First-principles data

- ordered Ca2MgSb1.5As0.5 (Cm): PBEsol bulk modulus 39 GPa